Formula & Symmetry & Case & Method & Remark & Threshold displacement energy (for any lasting damage) [eV] & Threshold displacement energy (for a Frenkel pair, not necessarily of the struck atom) [eV] \\
\hline
AlN & P6$_3$mc, #186 & recoiling Al atom, B4 (wurtzite) structure, knock-on atom with 4 bonds to N, 192-atom box at 0 K, knock-on direction [0.91 -0.22 -0.69 -1], 48° from aiming at a first neighbour, N atom at forward distance 4.3 Å and lateral offset 0.9 Å & r²SCAN molecular dynamics & not checked against measurements & 41.0 & 41.0 \\
C & Fd-3m, #227 & recoiling C atom, primary knock-on atom with 4 bonds to C, directed along [-1 -0.48 0.9], 16° from head-on with a bonded neighbor, aimed 0.4 Å wide of the C atom 1.5 Å ahead, 184-atom system at 0 K & r²SCAN molecular dynamics & not checked against measurements & 53.8 & 53.8 \\
Si$_3$N$_4$ & - & recoiling Si atom, 182-atom β-Si$_3$N$_4$-type supercell at 0 K, struck atom bound to 4 N atoms, momentum transferred in the [-0.11 -0.13 0.24 1] direction, 23° off the direction of a bonded atom, along a line passing 0.7 Å from the N atom 1.6 Å further on & r²SCAN molecular dynamics & not checked against measurements & 53.8 & 53.8 \\
Si & Fd-3m, #227 & recoiling Si atom, primary knock-on atom with 4 bonds to Si, directed along [-1 0.19 0], 47° from head-on with a bonded neighbor, aimed 1.5 Å wide of the Si atom 4.3 Å ahead, 144-atom system at 0 K & r²SCAN molecular dynamics & not checked against measurements; may be too low, as the damage wasn't relaxed & 21.6 & 21.6 \\